rutile (titanium dioxide), titanium-site vacancy, N↑ − N↓ equivalent to 1 μB at q = -1 and 0 μB at q = -2, higher-lying local minimum at q = -2 by hybrid DFT (HSE06) (remark: one charge is never the lowest (negative U); depends on the cell's size; such values missed their lab check) → relaxation energy (charge -1, from the geometry of charge -2) 1.57 eV, Huang Rhys factor (charge -1, from the geometry of charge -2) 46, effective phonon energy (charge -1, along the -1/-2 configuration coordinate) 30 meV, relaxation energy (charge -2, from the geometry of charge -1) 1.55 eV, Huang Rhys factor (charge -2, from the geometry of charge -1) 38, effective phonon energy (charge -2, along the -1/-2 configuration coordinate) 37 meV
monoclinic HfO2 [P21/c], S on O's site next to Sn on Hf's site, charge +1, spin 1/2, on the O site with 3 Hf at a mean 2.08 Å, about C1 symmetry, nucleus: Hf with 6 O at 2.03 to 2.23 Å and 1 S at 2.82 Å, 2.82 Å from the atom with the most spin by DD-PBE0 on HSE06 geometries (remark: this charge is never the stable one; the isotropic part lacks core polarization) → isotropic ¹⁷⁷Hf hyperfine coupling a 6.97 MHz, axial ¹⁷⁷Hf hyperfine coupling b (A∥ = a + 2b) 4.15 MHz